Formula	Space group	Case	Functional	Remark	Result
corundum (Al2O3)	-	Al-site Re, charge +1, spin 3/2, about C3 symmetry, nucleus: O with 4 Al at 1.82 to 1.98 Å, 3.85 Å from the atom with the most spin, mean of 3 alike	HSE06	-	isotropic ¹⁷O hyperfine constant A_iso -1.14 MHz; ¹⁷O dipolar hyperfine coupling T (A∥ = a_iso + 2T) -0.33 MHz; ¹⁷O NQCC 2.29 MHz; η_EFG 0.44; spin density integrated over the atom's Voronoi cell 0.003 electrons; spin-up minus spin-down p occupation in the atom's PAW sphere 0.002 electrons
periclase (MgO)	-	vacant Mg site complexed with Mg-site Ga, charge +1, spin 1, about C2v symmetry, nucleus: O with 5 Mg at 2.14 to 2.23 Å, with the most spin, mean of 2 alike	DD-PBE0 on HSE06 geometries	-	isotropic ¹⁷O hyperfine constant A_iso -26.3 MHz; ¹⁷O dipolar hyperfine coupling T (A∥ = a_iso + 2T) -62.9 MHz; ¹⁷O NQCC -16.0 MHz; spin density integrated over the atom's Voronoi cell 0.857 electrons
HfZrO4 (hafnium zirconium oxide)	#7	Hf-site W, polar orthorhombic phase, Hf and Zr in alternate (001) planes, charge -1, spin 3/2, about C1 symmetry, nucleus: O with 1 Zr at 2.11 Å, 1 Hf at 2.12 Å and 1 W at 2.13 Å, 2.13 Å from the atom with the most spin	HSE06	-	isotropic ¹⁷O hyperfine constant A_iso 1.70 MHz; ¹⁷O dipolar hyperfine coupling T (A∥ = a_iso + 2T) 1.48 MHz; spin density integrated over the atom's Voronoi cell 0.087 electrons; local s-channel spin population (PAW-sphere projection) -0.001 electrons; spin-up minus spin-down p occupation in the atom's PAW sphere 0.013 electrons
monoclinic HfO2	#14	vacant O site complexed with Hf-site Ca, charge +1, spin 1/2, on the O site with 3 Hf at a mean 2.08 Å, about C1 symmetry, nucleus: O with 3 Hf at 2.02 to 2.15 Å, 2.93 Å from the atom with the most spin	HSE06	this charge is never the stable one	isotropic ¹⁷O hyperfine constant A_iso -3.52 MHz; ¹⁷O dipolar hyperfine coupling T (A∥ = a_iso + 2T) -4.21 MHz; ¹⁷O NQCC -0.95 MHz; η_EFG 0.68; spin density integrated over the atom's Voronoi cell 0.022 electrons; local s-channel spin population (PAW-sphere projection) 0.001 electrons
monoclinic ZrO2	#14	Zr-site Ti complexed with Zr-site Sc, charge 0, spin 1/2, about C1 symmetry, nucleus: O with 2 Zr at 2.05 to 2.07 Å and 1 Sc at 2.12 Å, 2.69 Å from the atom with the most spin	r2SCAN on HSE06 geometries	a lower, rearranged state exists; in a test radical the isotropic part was over 25% off the all-electron value	isotropic ¹⁷O hyperfine constant A_iso -13.2 MHz; ¹⁷O dipolar hyperfine coupling T (A∥ = a_iso + 2T) -13.2 MHz
ZrSiO4	#141	Si-site P, charge 0, spin 1/2, about Cs symmetry, nucleus: O with 1 P at 1.52 Å and 2 Zr at 2.28 to 2.31 Å, 2.28 Å from the atom with the most spin	HSE06	this charge is never the stable one	isotropic ¹⁷O hyperfine constant A_iso 6.99 MHz; ¹⁷O dipolar hyperfine coupling T (A∥ = a_iso + 2T) -0.75 MHz; ¹⁷O NQCC -5.31 MHz; η_EFG 0.37; spin density integrated over the atom's Voronoi cell 0.037 electrons; local s-channel spin population (PAW-sphere projection) -0.001 electrons
α-quartz SiO2	-	Si-site Re, charge 0, spin 1/2, about C2 symmetry, nucleus: O with 1 Si at 1.63 Å and 1 Re at 1.86 Å, 1.86 Å from the atom with the most spin, mean of 2 alike	r2SCAN on HSE06 geometries	in a test radical the isotropic part was over 25% off the all-electron value	isotropic ¹⁷O hyperfine constant A_iso -4.80 MHz; ¹⁷O dipolar hyperfine coupling T (A∥ = a_iso + 2T) -8.29 MHz
beta-Ga2O3	C2/m	In on Ga's site next to Zn on Ga's site, charge 0, spin 1/2, on the Ga site with 4 O at a mean 1.84 Å and the Ga site with 6 O at a mean 2.00 Å, about Cs symmetry, nucleus: O with 3 Ga at 1.84 to 1.92 Å, 2.78 Å from the atom with the most spin, mean of 2 alike	DD-PBE0 on HSE06 geometries	-	isotropic ¹⁷O hyperfine constant A_iso -2.75 MHz; ¹⁷O dipolar hyperfine coupling T (A∥ = a_iso + 2T) -3.81 MHz; ¹⁷O NQCC 6.85 MHz; spin density integrated over the atom's Voronoi cell 0.019 electrons
wurtzite ZnO	P63mc	Te on O's site, charge +1, spin 1/2, about C1 symmetry, nucleus: O with 4 Zn at 1.94 to 2.00 Å, 3.21 Å from the atom with the most spin	HSE06	-	isotropic ¹⁷O hyperfine constant A_iso -18.5 MHz; ¹⁷O dipolar hyperfine coupling T (A∥ = a_iso + 2T) -9.84 MHz; ¹⁷O NQCC -1.63 MHz; η_EFG 0.29; spin density integrated over the atom's Voronoi cell 0.059 electrons; local s-channel spin population (PAW-sphere projection) 0.003 electrons